Computed values

fluorine-terminated m-HfO2(-111) with a F surface density of 18.3 nm⁻², reaction Hf* + 4 F* + SiBr4(g) → Hf vacancy + HfF3Br(g) + SiFBr3(g) at a top Hf atom (originally bonded to already come out onto the surface, 6.3 Å from its site, and has 6 F), restructured surface, 1.31 nm² supercell | ωB97M-V//r²SCAN+rVV10 (remark: r2SCAN+rVV10 missed its lab check on which materials etch; the surface has many rebuilt forms, and lower ones may exist; the surface is metastable, as it has a lower form) | total reaction energy per atom removed 2.59 eV
In2O3 in its bulk form (space group Ia-3), etch reaction 1/2 In2O3(s) + 3 HCl(g) + PEt3(g) → InCl3(PEt3)(g) + 1.5 H2O(g) | HSE06-D3(BJ)//r²SCAN+rVV10 (remark: only r2SCAN+rVV10 has a lab check's verdict; the last uptake includes an O atom's return to its site) | total reaction energy per atom removed -2.07 eV
a-HfF4, reaction Hf* + 4 F* + HBr(g) → Hf vacancy + HfF3Br(g) + HF(g) at a top Hf atom (originally bonded to 6 F), 1.39 nm² supercell | HSE06-D3(BJ)//r²SCAN+rVV10 (remark: r2SCAN+rVV10 missed its lab check on which materials etch; one site of one small amorphous model) | total reaction energy per atom removed 2.83 eV
fluorinated β-Ga2O3(010) with 11.6×10¹⁴ F/cm², reaction Ga* + 3 F* + 3 HI(g) → Ga vacancy + GaI3(g) + 3 HF(g) at a top Ga atom (originally bonded to 3 F and 2 O), 1.37 nm² supercell | HSE06-D3(BJ)//r²SCAN+rVV10 (remark: r2SCAN+rVV10 missed its lab check on which materials etch; the surface is metastable, as it has a lower form) | total reaction energy per atom removed 2.30 eV
amorphous Al2O3 with 7.2×10¹⁴ F atoms/cm², reaction Al* + 3 F* + 3 CH3OH(g) → Al vacancy + Al(OCH3)3(g) + 3 HF(g) at a top Al atom (originally bonded to 2 O and 2 F), 1.11 nm² supercell | r²SCAN+rVV10 (remark: this method missed its lab check on which materials etch; one patch of a glass that a learned potential made; the surface is metastable, as it has a lower form) | total reaction energy per atom removed 4.88 eV
a-ZrF4, reaction Zr* + 4 F* + Hhfac(g) → Zr vacancy + ZrF3(hfac)(g) + HF(g) at a top Zr atom (originally bonded to 6 F), 1.39 nm² supercell | HSE06-D3(BJ)//r²SCAN+rVV10 (remark: r2SCAN+rVV10 missed its lab check on which materials etch; one site of one small amorphous model) | total reaction energy per atom removed 2.66 eV
a-AlF3, reaction Al* + 3 F* + Ga(NMe2)3(g) → Al vacancy + AlF2(NMe2)(g) + GaF(NMe2)2(g) at a top Al atom (originally bonded to 5 F), 1.39 nm² supercell | RPBE//r²SCAN+rVV10 (remark: r2SCAN+rVV10 missed its lab check on which materials etch; one site of one small amorphous model) | total reaction energy per atom removed 2.44 eV
ZnF2(110) slab, reaction Zn* + 2 F* + pyridine(g) → Zn vacancy + ZnF2(py)(g) (py = pyridine) at a top Zn atom (originally bonded to 5 F), 1.65 nm² supercell | ωB97M-V//r²SCAN+rVV10 (remark: not checked against measurements) | total reaction energy per atom removed 2.71 eV
NiCl2(10-14) slab, reaction Ni* + 2 Cl* + 2 CO(g) → Ni vacancy + NiCl2(CO)2(g) at a top Ni atom (originally bonded to 5 Cl), 1.44 nm² supercell | HSE06-D3(BJ)//r²SCAN+rVV10 (remark: not checked against measurements) | total reaction energy per atom removed 1.86 eV
clean NiO(100), reaction Ni* + 2 Hacac(g) → Ni vacancy holding 2 H + Ni(acac)2(g) at a top Ni atom (originally bonded to 5 O), 1.38 nm² supercell | ωB97M-V//r²SCAN+rVV10 (remark: r2SCAN+rVV10 missed its lab check on which materials etch; another spin state is close in energy) | total reaction energy per atom removed 0.33 eV
LaF3(0001), reaction La* + 3 F* + CH3OH(g) → La vacancy + LaF2(OCH3)(g) + HF(g) at a top La atom (originally bonded to 9 F), 1.33 nm² cell | r²SCAN+rVV10 (remark: this method missed its lab check on which materials etch) | total reaction energy per atom removed 6.94 eV
CuCl2(001) slab, reaction Cu* + 2 Cl* + CH3OH(g) → Cu vacancy + CuCl(OCH3)(g) + HCl(g) at a top Cu atom (originally bonded to 4 Cl), 1.67 nm² supercell | r²SCAN+rVV10 (remark: this method missed its lab check on which materials etch; a lower magnetic state may exist) | total reaction energy per atom removed 4.11 eV
adatom on Cu(111), reaction Cu* + HCl(g) + PF3(g) → CuCl(PF3)(g) + 0.5 H2(g) at the added Cu atom (originally bonded to 3 Cu), 1.37 nm² supercell | RPBE//r²SCAN+rVV10 (remark: not checked against measurements) | total reaction energy per atom removed -0.63 eV
a-AlOF, reaction Al* + 3 F* + SiBr4(g) → Al vacancy + AlF2Br(g) + SiFBr3(g) at a top Al atom (originally bonded to 4 F and 2 O), restructured surface, 1.39 nm² supercell | ωB97M-V//r²SCAN+rVV10 (remark: r2SCAN+rVV10 missed its lab check on which materials etch; one site of one small amorphous model) | total reaction energy per atom removed 5.07 eV
ZnO in its bulk form (space group P63mc), etch reaction ZnO(s) + 2 HCl(g) + 2 PEt3(g) → ZnCl2(PEt3)2(g) + H2O(g) | HSE06-D3(BJ)//r²SCAN+rVV10 (remark: only r2SCAN+rVV10 has a lab check's verdict) | total reaction energy per atom removed -2.46 eV
MgCl2(10-14) slab, reaction Mg* + 2 Cl* + 2 CH3CN(g) → Mg vacancy + MgCl2(CH3CN)2(g) at a top Mg atom (originally bonded to 5 Cl), 1.56 nm² supercell | RPBE//r²SCAN+rVV10 (remark: not checked against measurements) | total reaction energy per atom removed 0.53 eV
fluorine-terminated m-ZrO2(-111) with a F surface density of 18.0 nm⁻², reaction Zr* + 4 F* + CH3OH(g) → Zr vacancy + ZrF3(OCH3)(g) + HF(g) at a top Zr atom (originally bonded to already come out onto the surface, 6.4 Å from its site, and has 6 F), restructured surface, 1.33 nm² supercell | r²SCAN+rVV10 (remark: this method missed its lab check on which materials etch; the surface has many rebuilt forms, and lower ones may exist; the surface is metastable, as it has a lower form) | total reaction energy per atom removed 2.91 eV
LaCl3 in its bulk form (space group P63/m), etch reaction LaCl3(s) + 2 PMe3(g) → LaCl3(PMe3)2(g) | HSE06-D3(BJ)//r²SCAN+rVV10 (remark: only r2SCAN+rVV10 has a lab check's verdict) | total reaction energy per atom removed 1.28 eV
MgO in its bulk form (space group Fm-3m), etch reaction MgO(s) + 2 CF3COOH(g) → Mg(CF3COO)2(g) + H2O(g) | r²SCAN+rVV10 | total reaction energy per atom removed 0.99 eV
SnF4(001) slab, reaction Sn* + 4 F* + 4 CH4(g) → Sn vacancy + Sn(CH3)4(g) + 4 HF(g) at a top Sn atom (originally bonded to 6 F), 1.65 nm² supercell | RPBE//r²SCAN+rVV10 (remark: r2SCAN+rVV10 missed its lab check on which materials etch) | total reaction energy per atom removed 4.63 eV
HfF4(100) slab, reaction Hf* + 4 F* + 4 H2(g) → Hf vacancy + HfH4(g) + 4 HF(g) at a top Hf atom (originally bonded to 6 F), 1.52 nm² supercell | rev-vdW-DF2//r²SCAN+rVV10 (remark: r2SCAN+rVV10 missed its lab check on which materials etch) | total reaction energy per atom removed 12.10 eV
adatom on Mo(110), reaction Mo* + CO(g) → Mo(CO)(g) at the added Mo atom (originally bonded to 4 Mo), 1.75 nm² supercell | rev-vdW-DF2//r²SCAN+rVV10 (remark: not checked against measurements) | total reaction energy per atom removed 4.74 eV
fluorinated monoclinic HfO2(-111), with 18.3 F per nm², reaction Hf* + 4 F* + 3 HCl(g) → Hf vacancy + HfFCl3(g) + 3 HF(g) at a top Hf atom (originally bonded to already come out onto the surface, 6.3 Å from its site, and has 6 F), in a rebuilt form of the surface, 1.31 nm² cell | rev-vdW-DF2//r²SCAN+rVV10 (remark: r2SCAN+rVV10 missed its lab check on which materials etch; the surface has many rebuilt forms, and lower ones may exist; the surface is metastable, as it has a lower form) | total reaction energy per atom removed 2.88 eV
MgF2 in its bulk form (space group P42/mnm), etch reaction MgF2(s) + H2(g) → MgHF(g) + HF(g) | r²SCAN+rVV10 | total reaction energy per atom removed 6.04 eV